Q: What does PBEsol give for Zn₂MgO₃ (space group I4/mmm) (-0.75% axial strain in the [001] direction) (remark: doubtful)?
A: The 300 K lattice thermal conductivity (LTC) transverse to the c axis is 12.79 W m-1 K-1.

Task: estimate the PBEsol result for otavite (cadmium carbonate) (+0.75% axial strain in the [0001] direction) (remark: doubtful).
Answer: 300 K lattice thermal conductivity (LTC) transverse to the c axis 3.987 W m-1 K-1

Q: What does PBEsol give for hexagonal GaInO₃ (space group P6₃/mmc) (+1.6% axial strain in the [0001] direction) (remark: doubtful)?
A: The 300 K lattice thermal conductivity (LTC) transverse to the c axis is 22.23 W m-1 K-1.